Calculated properties

gaseous TaCl4(Me-amd), name: tetrachloro(N,N'-dimethylacetamidinato)tantalum by ωB97X-D3(BJ) => Hirshfeld charge q(Ta) 0.61 e, minimum Hirshfeld charge on a single Cl atom -0.21 e, maximum Cl partial atomic charge (Hirshfeld) -0.16 e, Hirshfeld population analysis charge on the N,N'-dimethylacetamidinato ligand 0.13 e